Simulation summary

HSE06-D3(BJ)//r²SCAN+rVV10 gives the etch step (*O)3Si(OH) + HF(g) + HF(g) → (*O)2SiF(OH) + *OH + HF(g) (HF breaking the Si-O back bond, with a second HF as the proton's relay) on amorphous SiO2 with 4.1 OH per nm² (at a site where one Si atom starts bonded to O at 1.60, O at 1.63, O at 1.64, O at 1.64 Å, 1.45 nm² cell) (remark: r2SCAN+rVV10 missed its lab check on barriers; one patch of a glass that a learned potential made; one site of one small amorphous model; the surface is metastable, as it has a lower form) a barrier height measured from the adsorbed state of 1.36 eV. RPBE//r²SCAN+rVV10 predicts that the etch step (*Si)2SiCl2 + HCl(g) → (*Si)SiCl3 + *SiH (HCl breaking the Si-Si back bond; once the site has reacted with 1 HCl) on chlorine-passivated Si0.5Ge0.5(100)-2×1 surface with a single Cl bonded to every dimer atom (Si site with initial bond lengths Si–Cl 2.06 and 2.07 Å, Si–Si 2.36 and 2.38 Å, cleavage of the 2.38 Å bond, 1.22 nm² surface cell) (remark: r2SCAN+rVV10 missed its lab check on barriers; includes the strain of a crowded layer; one random arrangement of the alloy; other bonds change too) has a barrier height ΔE‡ above the adsorbed pre-reaction complex of 2.12 eV, a ΔE‡ measured from the separated reactants of 2.20 eV, a backward barrier of 0.87 eV and an Ea,overall (largest value of later-state energy minus earlier-state energy) of 2.20 eV. r²SCAN+rVV10 gives the reaction N-H* + AlH3(NMe3) → N-AlH2(NMe3)* + H2 (first ligand exchange) on β-Si3N4(0001) terminated with 6.0 NH2 and 6.0 NH groups per nm² (calculated in a cell of 1.50 square nanometers) (remark: this method missed its lab check on barriers) an intrinsic activation energy (adsorbed state to transition state) of 1.12 eV, an E(TS) − E(separated reactants) of 0.29 eV and a reverse barrier height measured from the adsorbed product state of 1.47 eV. r²SCAN+rVV10 predicts that the reaction SiHCl* → Si* + HCl(g) (elimination from an adsorbed fragment; the group's Cl leaves with one of its own H atoms) bridging the two atoms of one dimer (Si and Si) on otherwise clean Si(001)-2×1 (2.36 nm² cell) (remark: not checked against measurements; a structure isn't fully relaxed; the path was followed in a higher electronic state; the products lie above the transition state; the saddle covers only part of the step) has a forward activation energy of 0.76 eV.